First-principles data

Mo3 N6 Nb1 Ti2 in R3, Zr_Ti (site 1 of 2), 1 out of 8 | WC (remark: doubtful: it includes the strain energy of another functional's geometry) | ΔE_sub: 0.71 eV
Co1 Fe2 Ni3 in P-3m1, (10-10) face, 4.3 Å thin film | MACE-MPA-0 (machine-learned potential) | γ_surf: 2.20 J/m²
Mo3 Nb1 W2 in Cmmm | DFT-PBEsol | bulk modulus K: 277 GPa
Mo1 Nb2 S8 Zr1 in P3m1, V_S× (site 6 of 8), 36-atom simulation cell | mBEEF (remark: doubtful: a missing or small moment may come from starting with too little spin, or none) | density of states within about 0.4 eV of the Fermi energy: 0.486 states/eV per atom | spin polarization P close to the Fermi level: 5.93 % | total spin magnetic moment of the cell: 1.891 μ_B | largest local magnetic moment (spin contribution): 0.561 μ_B